Simulation summary

[hybrid DFT (HSE06)] KInS in Pnma: θ_D from elastic constants = 186.8 K
[DFT (PBEsol)] BaTaNbO6 in Cm, +1.5% uniaxial strain along [001], other dimensions held (remark: without LO-TO splitting): maximum zone-center phonon frequency (no LO-TO splitting) = 830 cm-1
[PBEsol+SOC] TiCu2 in Fd-3m: net spin moment = 0.57 μB per atom
[PET-MAD-S 1.6 (machine-learned potential)] NaTlI2 in R3m: formation energy per atom = -1.20 eV per atom